triclinic LaNbO<sub>3</sub>(TeO<sub>3</sub>) (P-1), (101) facet by DFT-r2SCAN (remark: perhaps lowered by a distortion) => specific surface energy 0.7 J/m2
triclinic Cu<sub>3</sub>(AsO<sub>4</sub>)<sub>2</sub> (011) (P-1) by DFT-r2SCAN => specific surface energy 0.7 J/m2
rhombohedral PbSn<sub>2</sub>As<sub>2</sub> (01-12) (R-3m) by r2SCAN+rVV10 => specific surface energy 0.5 J/m2
hexagonal Hf<sub>2</sub>Fe<sub>3</sub>Si (20-23) (P6<sub>3</sub>/mmc) by DFT-r2SCAN => specific surface energy 2.7 J/m2
rhombohedral W<sub>9</sub>C<sub>4</sub> (01-11) (R32) by DFT-r2SCAN => specific surface energy 3.0 J/m2
orthorhombic VAs (110) (Cmcm) by DFT-r2SCAN => specific surface energy 1.4 J/m2
monoclinic TiV<sub>4</sub>W (30-1) (C2/m) by DFT-r2SCAN => specific surface energy 2.5 J/m2
RbEuAsSe3 (P21/c), (111) surface by r2SCAN+rVV10 => specific surface energy 0.4 J/m2
Co8RuGe8Te7 (P1), (010) surface by DFT-r2SCAN (remark: may be polar) => specific surface energy 0.8 J/m2
monoclinic Y<sub>5</sub>Ge<sub>2</sub>O<sub>12</sub> (310) (C2/m) by DFT-r2SCAN => specific surface energy 1.1 J/m2
orthorhombic La<sub>2</sub>SiO<sub>4</sub>Se (100) (Pbcm) by DFT-r2SCAN => specific surface energy 0.7 J/m2
tetragonal Hf<sub>2</sub>TaSi<sub>2</sub> (210) (P4/mbm) by DFT-r2SCAN => specific surface energy 2.7 J/m2
Hf4GaP (P4/mcc), (111) surface by r2SCAN+rVV10 => specific surface energy 2.4 J/m2
cubic PdSnS (110) (P2<sub>1</sub>3) by DFT-r2SCAN => specific surface energy 0.9 J/m2
Ti2Si3 (Pmmn), (001) surface by DFT-r2SCAN => specific surface energy 1.9 J/m2
Mg3ZnO4 (Pm-3m), (110) surface by DFT-r2SCAN => specific surface energy 1.6 J/m2
tetragonal Zr<sub>6</sub>CN<sub>2</sub> (103) (P4<sub>2</sub>/mnm) by DFT-r2SCAN => specific surface energy 2.3 J/m2
TbFeAl (Amm2), (001) surface by DFT-r2SCAN => specific surface energy 1.5 J/m2
HfZrO (P21/c), (302) surface by DFT-r2SCAN => specific surface energy 2.0 J/m2
hexagonal BaAu<sub>5</sub> (11-20) (P6/mmm) by DFT-r2SCAN => specific surface energy 0.8 J/m2
monoclinic Zr<sub>8</sub>C<sub>2</sub>O (111) (C2/m) by DFT-r2SCAN => specific surface energy 1.9 J/m2
AuZnAl (Fddd), (311) surface by DFT-r2SCAN => specific surface energy 1.2 J/m2
monoclinic Y<sub>2</sub>Zn<sub>5</sub>Si (111) (P2<sub>1</sub>/m) by r2SCAN+rVV10 => specific surface energy 1.5 J/m2
hexagonal Ti<sub>4</sub>ZnN<sub>2</sub> (10-11) (P6<sub>3</sub>/mmc) by DFT-r2SCAN => specific surface energy 2.1 J/m2
Ca3Ga3TaSi2O14 (P321), (10-10) surface by DFT-r2SCAN => specific surface energy 1.0 J/m2
monoclinic Zn<sub>3</sub>Sb<sub>2</sub> (111) (C2/m) by r2SCAN+rVV10 => specific surface energy 0.5 J/m2
hexagonal Zr<sub>5</sub>TiN<sub>6</sub> (11-22) (P6<sub>3</sub>/mcm) by DFT-r2SCAN => specific surface energy 2.1 J/m2
trigonal SrGaSiH (01-11) (P3m1) by DFT-r2SCAN (remark: may be polar) => specific surface energy 1.1 J/m2
tetragonal Ni<sub>2</sub>Be (103) (I4/mmm) by DFT-r2SCAN => specific surface energy 2.4 J/m2
KCdAs (P4/nmm), (001) surface by DFT-r2SCAN => specific surface energy 0.2 J/m2
orthorhombic TiV<sub>2</sub>N (021) (C222<sub>1</sub>) by DFT-r2SCAN => specific surface energy 2.9 J/m2
Fe2VSi (Fm-3m), (110) surface by DFT-r2SCAN => specific surface energy 2.4 J/m2